DFT results

crystal  symmetry  case  functional  remark  result
Ti2MoAlC2  P63mc  -2% biaxial strain in the (11-20) plane  PET-OMat-S (machine-learned potential)  -  atomic volume 12 Å³/atom
Ni6SiTe2  I4mm  -  PET-OMat-S (machine-learned potential)  without LO-TO splitting  ω_max(Γ) 314 1/cm